Calculated properties

r2SCAN predicts that TaWMoAs2P (Cm) (remark: doubtful: it includes the strain energy of another functional's geometry) has an energy of mixing from TaWMoP3 and TaWMoAs3 in the Amm2 structure of 19.25 meV/atom.